First-principles data

Q: What does r2SCAN on HSE06 geometries give for the point defect V_{Si} in sinoite (disilicon dinitride oxide) (charge state -3, total spin 1/2, approximate point group C1)?
A: The sum of N atomic spin populations is 0.96 electrons, the sum of O atomic spin populations is 0.01 electrons and the sum of Si atomic spin populations is 0.03 electrons.

Task: estimate the r2SCAN with half a core hole result for an O atom (neighbours Ga at 2.07 Å (which has 5 O), In at 2.09 Å (5 O), In at 2.13 Å (6 O), Zn at 2.27 Å (5 O)) in InGaZnO4 with an amorphous structure (quench 7, defect-free, rearranged to lower energy, 1 eV broadening, energies calibrated to expt. ZnO peak) (remark: not checked against measurements; a learned potential made the glass).
Answer: peak absorption cross section at the oxygen K edge (1st peak out of 2) 0.81 Mb and σ_peak (O K-edge, 2nd of 2 peaks) 1.02 Mb